Within DFT-r2SCAN, KAuTe [R3m] is found to have a density of 5.91 g/cm³ and a states at Fermi level of 0.026 per eV per atom.
Within DFT-PBE, niobium iridium boride (Nb$_7$Ir$_6$B$_7$) [P$\bar{6}$] is found to have a density of 12.46 g/cm³, an energy above competing phases of 79 meV/atom, a cohesive energy of 7.48 eV/atom and a states at Fermi level of 0.52 per eV per atom.
iron gallium nitride (FeGa$_4$N$_5$) [C2] was studied in r2SCAN+rVV10, where its density equals 5.95 g/cm³, its energy above competing phases equals 35 meV/atom and its cohesive energy equals 4.67 eV/atom.
Within DFT-PBE, intermetallic LaZn$_2$Al [Cmcm] is found to have a density of 5.62 g/cm³, an energy above competing phases of 48 meV/atom, a cohesive energy of 2.85 eV/atom and a states at Fermi level of 0.71 per eV per atom.
In the lab, TlPF6 (cubic, Fm-3m) shows a density of 4.6 g/cm³. TlPF$_6$ (thallium(I) hexafluorophosphate) [R$\bar{3}$m] was studied in DFT-r2SCAN, where its density equals 4.93 g/cm³, its energy above competing phases equals -140 meV/atom and its cohesive energy equals 4.05 eV/atom.
Within DFT-r2SCAN, intermetallic NbV$_2$In [Fm$\bar{3}$m] is found to have a density of 7.59 g/cm³, an energy above competing phases of -67 meV/atom and a cohesive energy of 4.69 eV/atom.
Experimentally, Ag2HgS2 (P21/c) has a density of 7.846 g/cm³ (imiterite, calculated from cell, X-ray). imiterite (Ag2HgS2) [P21/c] was studied in DFT-r2SCAN, where its density equals 7.69 g/cm³, its energy above competing phases equals 7 meV/atom and its cohesive energy equals 2.59 eV/atom.
MgBe5N4 [P2/m] was studied in DFT-PBE, where its density equals 2.85 g/cm³, its energy above competing phases equals 43 meV/atom and its cohesive energy equals 5.13 eV/atom.
Within DFT-PBE, potassium vanadium selenide (K$_3$VSe$_4$) [R3c] is found to have a density of 3.10 g/cm³, an energy above competing phases of -109 meV/atom and a cohesive energy of 3.36 eV/atom.
Within DFT-PBE, cesium potassium tin oxide (CsKSn$_2$O$_3$) [R$\bar{3}$m] is found to have a density of 4.35 g/cm³ and a cohesive energy of 3.87 eV/atom.
As measured, AcOBr (P4/nmm) has a density of 7.89 g/cm³ (298 K). AcOBr (actinium oxybromide) [P4/nmm] was studied in DFT-r2SCAN, where its density equals 7.61 g/cm³ and its energy above competing phases equals -189 meV/atom.
PuO$_2$(OH)$_2$·4H$_2$O [P1] was studied in r2SCAN+rVV10, where its density equals 3.46 g/cm³, its energy above competing phases equals 29 meV/atom and its cohesive energy equals 4.01 eV/atom.